Computed values

- orthorhombic PdPtSi2 [Pmn21], element: Pt: r2SCAN, initial state alone site-averaged Pt 4f7/2 BE (initial-state approximation) 72.27 eV, site-to-site spread (max − min) of Pt 4f7/2 binding energies in the initial-state approximation 0.00 eV